Simulation summary

With DFT (r2SCAN), we obtain for Mg and V co-doped wurtzite AlN (8.33% and 4.17% of cation sites, respectively) (0 GPa, Al42Mg4V2N48 quasirandom supercell, single configuration, one polar domain) (remark: the same calculation in r2SCAN+rVV10 missed its lab check) a piezoelectric constant d33 of 6.0 pm/V, a piezoelectric constant d31 of -2.4 pm/V, a piezoelectric constant d15 of -2.3 pm/V and a piezoelectric constant d33,f of a clamped film (along c) of 4.46 pm/V.

With HSE06+rVV10 on r2SCAN+rVV10 geometries, we obtain for one Au atom on free-standing monolayer 1H-MoS2 with O in place of one S of the upper face (remark: not checked against measurements) a barrier to pass through the sheet from where it lands (from above) of 5.25 eV and a barrier to pass through the sheet from where it lands (from below) of 5.28 eV.

With PBE0-D3(BJ), we obtain for gaseous BH2(nPr) a dipole moment of 0.76 D, a HOMO energy of -8.64 eV, a calculated HOMO-LUMO gap of 7.43 eV, a zero-point energy of 297.3 kJ/mol, a standard entropy at 298 K of 314 J/(mol K) and a harmonic wavenumber of the strongest infrared band of 2635 cm-1.

With HISS, we obtain for a single H2O inserted into amorphous In-Ga-Zn oxide (2:3:1 cation ratio) as an intact molecule or an OH pair (Fermi level at the conduction band minimum, against water vapour) (remark: a learned potential made the glass; not checked against measurements, and a related check on crystals missed; without dispersion) a standard deviation over sites beside voids of the formation energy (charge 0, as two hydroxyls) of 0.50 eV and a standard deviation over sites beside voids of the formation energy (charge 0, as a whole molecule) of 0.20 eV.

Calculations on the reaction Si-O + HF → Si-F + H-O of one molecule with one Si-O bond in glassy Al2SiO5 (at one 1.57 Å bond between the attacked Si (bonded to 4 O) and the leaving O (bonded to 1 Si and 1 Al, bond angle 121°), selected for its low transition state) with r2SCAN+rVV10 (remark: a learned potential made the glass; other bonds change too) yield a zero-point correction to the energy of the molecule beside the bond before it reacts (relative to the free gas and the empty glass) of 0.08 eV.

Calculations on Sc2Ir5SiB2 [P4/mbm, no. 127] (relaxed using the r2SCAN functional) with LAK + Boltzmann transport with a constant mean free path (remark: the same calculation in r2SCAN missed its lab check; so anisotropic that a polycrystal's value can lie far from the mean) yield an apparent carrier density from the size of the mean Hall coefficient at 295 K of 1.00 ×10²² cm⁻³ and a Hall mobility at 295 K per nm of mean free path of 2.71 cm²/(V s).

With RPBE, we obtain for regular Zn-O bond near the a-SiO2/a-InGaZnO4 interface (0.6 Å into the amorphous SiO2 from interface 1, total charge 0, reaction: among the atoms of Zn-O + NH3, a step that breaks In-O, In-O, Zn-O, Zn-O, Zn-O, Si-N and N-H and forms In-O, Zn-N, Zn-O, Zn-N and O-H) (remark: one path at one site in one model; may include a change elsewhere in the stack; not checked against measurements) an energy of the initial state relative to the neutral site alone and NH3 in the gas of -0.08 eV and an energy of the final state relative to the neutral site alone and NH3 in the gas of 2.64 eV.

Calculations on Cu on Si's site at the C core of the basal 90° Shockley partial in SiC [P6_3mc, no. 186] (4H polytype, Burgers vector 1/3⟨1-100⟩, line along ⟨11-20⟩, glide plane (0001), core structure: glide set, with the double-period reconstruction, one defect per 12.3 Å of line) with DFT (r2SCAN) (remark: this method missed its lab check in Si) yield a binding energy to the dislocation (positive if they attract, charge -1) of 1.62 eV, a binding energy to the dislocation (positive if they attract, charge 0) of 1.56 eV and a binding energy to the dislocation (positive if they attract, charge -2) of 1.19 eV.

With harmonic transition-state theory on optB88-vdW//rev-vdW-DF2, we obtain for the reaction Ti(CH3CH(CH3)O)2N* + H* → Ti(CH3CH(CH3)O)N* + CH3CH(CH3)OH* on N/Ti-terminated TiN(100) (remark: the same calculation in rev-vdW-DF2 missed its lab check on barriers; the saddle is only one stage's, and another may be higher; a lower minimum than the products' lies just after the saddle; DFT didn't follow the whole path) a log10 of the backward rate constant in s⁻¹ (300 °C, per site at unit coverages) of 11.0.

With DFT-PBEsol, we obtain for randomly placed Si atoms on Ta sites in TaC [Fm-3m, no. 225] (24% of Ta sites, equivalent to 12.0 per 100 total lattice sites) a density of states at the Fermi level of 0.27 states/(eV atom).

With optB88-vdW//rev-vdW-DF2, we obtain for the loss of one H atom from adsorbed CH3CH(CH3)N to the Al/Ni-terminated NiAl(110) surface, leaving CH3C(CH3)N* and H* (remark: not checked against measurements) a reaction energy (each species adsorbed separately) of 0.37 eV.

Calculations on As on Te's site in alpha-GeTe [R3m] with hybrid DFT (HSE06) (remark: this method missed its lab check) yield a highest stable charge of 0.00 e and a lowest stable charge of -1 e.